Calculations on gaseous W(NtBu)2(OEt)2 with PBE0-D3(BJ) yield a dipole moment of the molecule, μ of 1.26 D, an ε_HOMO of -6.37 eV, a calculated HOMO–LUMO gap of 6.10 eV, a zero-point vibrational energy (ZPVE) of 1034.9 kJ mol⁻¹, a S⦵(298 K) of 673 J/(mol K) and a calculated harmonic wavenumber of the strongest IR absorption band of 1140 cm-1.

With scalar-relativistic r²SCAN, we obtain for an isolated pair of neutral Nb and Ag atoms (lowest electronic state found, positive if the Ag end is positive) an electric dipole moment at an internuclear distance of 0.3 Å of -0.66 D, an electric dipole moment at an internuclear distance of 0.35 Å of -2.90 D, an electric dipole moment at an internuclear distance of 0.4 Å of -0.82 D, an electric dipole moment at an internuclear distance of 0.45 Å of -1.46 D, an electric dipole moment at an internuclear distance of 0.5 Å of -2.36 D and an electric dipole moment at an internuclear distance of 0.6 Å of -4.59 D.

Calculations on gaseous W(CO)5(py) (py: pyridine) with PBE0-D3(BJ) yield a dipole moment of the molecule, μ of 7.98 D, an ε_HOMO of -6.08 eV, a calculated HOMO–LUMO gap of 3.92 eV, a zero-point vibrational energy (ZPVE) of 349.5 kJ mol⁻¹, a S⦵(298 K) of 555 J/(mol K) and a calculated harmonic wavenumber of the strongest IR absorption band of 2043 cm-1.

With ωB97X-D3(BJ), we obtain for gaseous WO(NH2)(OH)Cl2 an electric dipole magnitude of 4.10 D.

With scalar-relativistic r²SCAN, we obtain for the Ca–Re pair (neutral atoms, isolated) (lowest state found, positive when the dipole vector (− to +) points toward Re) an electric dipole moment at an internuclear distance of 0.7 Å of -0.79 D, an electric dipole moment at an internuclear distance of 0.8 Å of -0.08 D, an electric dipole moment at an internuclear distance of 0.9 Å of 0.84 D, an electric dipole moment at an internuclear distance of 1 Å of 0.58 D, an electric dipole moment at an internuclear distance of 1.1 Å of 0.66 D and an electric dipole moment at an internuclear distance of 1.2 Å of 0.34 D.

With scalar-relativistic r²SCAN, we obtain for the Nb–Sn pair (neutral atoms, isolated) (lowest state found, positive when the dipole vector (− to +) points toward Sn) an electric dipole moment at an internuclear distance of 0.35 Å of -4.32 D, an electric dipole moment at an internuclear distance of 0.4 Å of -1.41 D, an electric dipole moment at an internuclear distance of 0.45 Å of -2.56 D, an electric dipole moment at an internuclear distance of 0.5 Å of -4.11 D, an electric dipole moment at an internuclear distance of 0.6 Å of -4.77 D and an electric dipole moment at an internuclear distance of 0.7 Å of -4.16 D.

With ωB97M-V without VV10//ωB97X-D3(BJ), we obtain for gaseous TaEtCl4 (name: tetrachloro(ethyl)tantalum) a permanent dipole moment (PDM) of 1.71 D.

With PBE0-D3(BJ), we obtain for gaseous Si(OMe)3(acac) (acac: acetylacetonato) a dipole moment of the molecule, μ of 4.90 D, an ε_HOMO of -7.01 eV, a calculated HOMO–LUMO gap of 5.18 eV, a zero-point vibrational energy (ZPVE) of 640.0 kJ mol⁻¹, a S⦵(298 K) of 562 J/(mol K) and a calculated harmonic wavenumber of the strongest IR absorption band of 1596 cm-1.

With ωB97X-D3(BJ), we obtain for gaseous Nb(CH3O)F4 an electric dipole magnitude of 3.66 D.

With PBE0-D3(BJ), we obtain for gaseous Ag(hfac)(C2Me2) (C2Me2: 2-butyne, hfac: hexafluoroacetylacetonato) a dipole moment of the molecule, μ of 7.12 D, an ε_HOMO of -7.07 eV, a calculated HOMO–LUMO gap of 5.14 eV, a zero-point vibrational energy (ZPVE) of 399.9 kJ mol⁻¹, a S⦵(298 K) of 618 J/(mol K) and a calculated harmonic wavenumber of the strongest IR absorption band of 1186 cm-1.

Calculations on the Y–Te pair (neutral atoms, isolated) (lowest state found, positive when the dipole vector (− to +) points toward Te) with scalar-relativistic r²SCAN yield an electric dipole moment at an internuclear distance of 0.35 Å of -2.27 D, an electric dipole moment at an internuclear distance of 0.4 Å of 0.09 D, an electric dipole moment at an internuclear distance of 0.45 Å of -0.57 D, an electric dipole moment at an internuclear distance of 0.5 Å of -3.45 D, an electric dipole moment at an internuclear distance of 0.6 Å of -3.83 D and an electric dipole moment at an internuclear distance of 0.7 Å of -3.49 D.

Calculations on the Ni–Ba pair (neutral atoms, isolated) (lowest state found, positive when the dipole vector (− to +) points toward Ba) with scalar-relativistic r²SCAN yield an electric dipole moment at an internuclear distance of 0.7 Å of 2.07 D, an electric dipole moment at an internuclear distance of 0.8 Å of 0.98 D, an electric dipole moment at an internuclear distance of 0.9 Å of 1.86 D, an electric dipole moment at an internuclear distance of 1 Å of 3.38 D, an electric dipole moment at an internuclear distance of 1.1 Å of 4.48 D and an electric dipole moment at an internuclear distance of 1.2 Å of 5.06 D.